Computed values

According to r2SCAN, the Pt_i defect in ZrO2 (space group Pca2_1, No. 29) (remark: the spin is unsure; a lower state may be missing; the guest may have taken a host atom's site) has a unpaired electrons (charge -2) of 0.0.
At the r2SCAN level, the F_Cu-H_i pair in Cu (space group Fm-3m, No. 225) (pair at 2.40 Å in a cell of 108 lattice sites, no bridging host atoms, 5 Cu in the first shell of H) shows a change in the relaxation volume on pairing of 0.4 Å³, a largest displacement of a host atom of 0.07 Å, a Bader charge of F of -0.76 e, a shortest F-Cu distance of 2.22 Å, a displacement of F off the lattice site of 0.59 Å and a Bader charge of H of -0.27 e.
At the r2SCAN ΔSCF on r2SCAN+rVV10 geometries level, a C atom (in C2H6N; bonded to 3 H and N; one of 2 alike) of the adsorbed product of the step SiMe3(NMe2) → SiMe3* + NMe2* on clean TiN(100) surface (θ = 0.86 nm⁻²) (remark: not checked against measurements; the product may have lower forms) shows an initial-state part of the C 1s shift (relative to C bonded to 3 H and N in gaseous SiMe3(NMe2), after adding the adsorbate-free surface's work function) of -0.05 eV.
According to ωB97X-D3(BJ), gaseous SiI(NMe2)3⁺ (doublet, cation of: tris(dimethylamino)iodosilane) has a zero-point energy of 6.836 eV.
At the LAK on r2SCAN geometries level, a Ga atom (bonded to 5 O; 3.33 Å from the defect) at interstitial H (charge -1; as a hydroxyl; nearest metals Zn at 2.5 Å, Zn at 2.6 Å, In at 2.6 Å, In at 2.8 Å and Ga at 2.8 Å) in amorphous In-Ga-Zn oxide (In:Ga:Zn = 2:1:1) (remark: such values missed their lab check; a learned potential made the glass; metals trap two of the electrons, and in HSE06 such forms are almost never as stable as charge +1; includes a lasting rearrangement of the glass) shows a quadrupole coupling C_Q of ⁷¹Ga of 14.1 MHz.
At the r2SCAN+rVV10 level, the removal of one surface atom as H2O(g) on SiO2(0001) (α-quartz, 9.7 geminal silanols per nm² as prepared) after adsorption of HF to a coverage of 5.6 per nm² (periodic surface cell, 1.44 nm² in area) (remark: not checked against measurements; an upper bound) shows a removal energy (at the easiest site found, with any ligands taken from the surface) of 0.70 eV.
According to rev-vdW-DF2, C2H6 adsorbed on Ir(111) has a zero-point energy change on adsorption of -0.01 eV, a net Bader charge on the adsorbate of 0.01 e, a work function change on adsorption (one adsorbate per 1.03 nm²) of -0.33 eV and a highest harmonic wavenumber of the adsorbate of 3014 cm-1.
According to scalar-relativistic MP2, a free pair of neutral hydrogen and gold atoms (b = 0 trajectory on the lowest electronic state found, as a function of relative translational energy) (remark: not checked against measurements) has a distance of closest approach (at 1 eV) of 1.081 Å, a distance of closest approach (at 3 eV) of 1.024 Å, a distance of closest approach (at 10 eV) of 0.901 Å, a distance of closest approach (at 30 eV) of 0.740 Å, a distance of closest approach (at 100 eV) of 0.544 Å and a distance of closest approach (at 300 eV) of 0.3759 Å.